{"formula": "(11-23) Ba1 Ge1 O3 surface", "sg": "R-3", "xc": "r2SCAN+rVV10", "semilocal ionisation energy [eV]": 6.63, "semilocal electron affinity [eV]": 2.76}
{"formula": "Tl3SbO3", "sg": "P-3", "xc": "HSE06", "calculated least direct gap [eV]": 1.75}